Computed values

Li2BaTe2 (P-3m1, trigonal) by an independent-particle absorption spectrum (r²SCAN+rVV10, shifted to HSE06's gap) => limiting solar efficiency of a film 30 nm thick 0.93 %, computed height of the onset of absorption above the band gap 0.48 eV, birefringence at 589 nm 0.024, refractive index at 589 nm 2.42
alpha-Mg3Bi2 by r²SCAN+rVV10 => magnetic moment 0.0 μB/atom